First-principles data

r²SCAN gives a Mo<sub>V</sub> center in Cu<sub>3</sub>VS<sub>4</sub> [I-42m] (substituted fraction x = 1/4) a substitutional energy of 1.3 eV.